DFT results

Q: What does HSE03 give for Na<sub>3</sub>Ba<sub>3</sub>Bi<sub>2</sub>P [P-6] (remark: doubtful: it includes the strain energy of another functional's geometry)?
A: The alloy formation enthalpy from the P-62m parent compounds NaBaP and NaBaBi is 22.90 meV/atom.